PBEsol+SOC predicts that PtPd3 (space group Cmmm) has a DOS near EF (about ±0.2 eV) of 1.824 states/eV per atom.
sX-LDA predicts that Hf3Pt (space group Pm-3n) has a DOS near EF (about ±0.2 eV) of 0.835 states/eV per atom.
HSE06 predicts that PbCd4S3Se2 (space group I4mm) has a DOS near EF (about ±0.2 eV) of 0.047 states/eV per atom.
r²SCAN predicts that PbGeTe6 (space group P4/mmm) (under biaxial strain of +2.4% in the (110) plane) has a DOS near EF (about ±0.2 eV) of 0.386 states/eV per atom and a mean in-plane stress σ∥ (positive = tensile) of 1.330 GPa.
optB88-vdW predicts that InPd6Te (space group P4/mmm) (ε_[110] = +2%, uniaxial) has a DOS near EF (about ±0.2 eV) of 0.604 states/eV per atom, a strain energy of 1.892 meV atom⁻¹ and an applied uniaxial stress (σ > 0 for tension) of 1.748 GPa.
PBEsol gives Sc4PdPtAl2 (space group Pmm2) a DOS near EF (about ±0.2 eV) of 0.852 states/eV per atom.
PBEsol predicts that CsMg2Cu2As3 (space group Pmmm) (P = 0.5 GPa) has a DOS near EF (about ±0.2 eV) of 0.444 states/eV per atom.
PBEsol+SOC gives RuNiCoGa (space group F-43m) a DOS near EF (about ±0.2 eV) of 1.067 states/eV per atom, a max. atomic spin moment ms of 1.168 μ_B and a largest absolute orbital contribution to an atom's magnetic moment of 0.057 μ_B.
HISS predicts that UCuP2 (space group P4/nmm) has a DOS near EF (about ±0.2 eV) of 0.194 states/eV per atom, a DOS spin polarization near EF of 21.04 % and a max. atomic spin moment ms of 1.888 μ_B.
r2SCAN+SOC gives AgCu3Au3 (space group I4mm) a DOS near EF (about ±0.2 eV) of 0.276 states/eV per atom.
PBEsol+SOC predicts that MnFe5Ga4 (space group P4/mmm) has a DOS near EF (about ±0.2 eV) of 1.167 states/eV per atom, a max. atomic spin moment ms of 2.108 μ_B and a largest absolute orbital contribution to an atom's magnetic moment of 0.044 μ_B.
PBEsol predicts that NbWRuNi5 (space group Pmm2) (under biaxial strain of -3% in the (001) plane) has a DOS near EF (about ±0.2 eV) of 1.167 states/eV per atom, a strain energy of 23.59 meV atom⁻¹ and a mean in-plane stress σ∥ (positive = tensile) of -10.85 GPa.
SCAN predicts that SrCuMnGe2 (space group I-4m2) has a DOS near EF (about ±0.2 eV) of 0.317 states/eV per atom, a DOS spin polarization near EF of 10.37 % and a max. atomic spin moment ms of 3.641 μ_B.
r²SCAN gives HfRu2TiN2 (space group Pm) (same cell size and shape as HfZr2TiN2) a DOS near EF (about ±0.2 eV) of 0.253 states/eV per atom.
mBEEF gives Cr2CoB2 (space group Immm) a DOS near EF (about ±0.2 eV) of 0.699 states/eV per atom.
HSE06 gives MgZnSiAl2 (space group I4mm) (ε_[110] = +3%, uniaxial) a DOS near EF (about ±0.2 eV) of 0.281 states/eV per atom.
BEEF-vdW predicts that Mn6ZnSn (space group P-6m2) (remark: not the ground state) has a DOS near EF (about ±0.2 eV) of 1.365 states/eV per atom, a DOS spin polarization near EF of 36.75 % and a max. atomic spin moment ms of 1.657 μ_B.
BEEF-vdW gives Rh3Pd5 (space group I-4m2) a DOS near EF (about ±0.2 eV) of 2.123 states/eV per atom.
r²SCAN gives Al3NiCu2 (space group P4mm) a DOS near EF (about ±0.2 eV) of 0.172 states/eV per atom.
TASK gives Hf3Ta2AlC2 (space group P3m1) a DOS near EF (about ±0.2 eV) of 0.523 states/eV per atom.
PBEsol gives K2ZrTaO6 (space group Fm-3m) a DOS near EF (about ±0.2 eV) of 0.513 states/eV per atom.
vdW-DF2 gives Hf3Mn2Ag (space group P4/mmm) a DOS near EF (about ±0.2 eV) of 0.694 states/eV per atom.
r²SCAN gives Sr2MgHg3 (space group Cm) a DOS near EF (about ±0.2 eV) of 0.661 states/eV per atom.
LDA predicts that MoCuAl2 (space group P4/mmm) (under biaxial strain of -2.4% in the (100) plane) has a DOS near EF (about ±0.2 eV) of 0.595 states/eV per atom, an average Fermi velocity of 3.636 10⁵ m/s, a strain energy of 12.00 meV atom⁻¹ and a mean in-plane stress σ∥ (positive = tensile) of -6.357 GPa.
r²SCAN predicts that CaAgS2 (space group P4/mmm) has a DOS near EF (about ±0.2 eV) of 0.342 states/eV per atom and an average Fermi velocity of 6.377 10⁵ m/s.
HSE12s+SOC predicts that MgScIr4 (space group F-43m) has a DOS near EF (about ±0.2 eV) of 0.706 states/eV per atom.
PBEsol predicts that CrPd2Zn6 (space group C2/m) has a DOS near EF (about ±0.2 eV) of 0.384 states/eV per atom, a DOS spin polarization near EF of 18.18 % and a max. atomic spin moment ms of 3.269 μ_B.
M06-SX gives SrNiAl2 (space group Cmcm) a DOS near EF (about ±0.2 eV) of 0.322 states/eV per atom.
LDA predicts that HfGaS2 (space group R-3m) has a DOS near EF (about ±0.2 eV) of 0.458 states/eV per atom and an average Fermi velocity of 5.428 10⁵ m/s.
PBEsol predicts that PdSn3 (space group Pmmn) (+0.5% biaxial strain in the (001) plane) (remark: doubtful: the k-mesh, or the interpolation on it, may be too coarse) has a DOS near EF (about ±0.2 eV) of 0.447 states/eV per atom.
r²SCAN predicts that MnFe3Ge4 (space group R3) (same cell size and shape as MnFe3Si4) has a DOS near EF (about ±0.2 eV) of 0.555 states/eV per atom, a DOS spin polarization near EF of -77.17 % and a max. atomic spin moment ms of 2.088 μ_B.
PBEsol predicts that Sc4CoCu2Ga (space group R-3m) has a DOS near EF (about ±0.2 eV) of 0.623 states/eV per atom, a GH of 45.76 GPa, an isotropic Young's modulus in the Voigt–Reuss–Hill (VRH) scheme of 119.5 GPa, an elastic stiffness c11 of 164.7 GPa, an elastic stiffness c12 of 82.94 GPa and an elastic stiffness c13 of 59.42 GPa.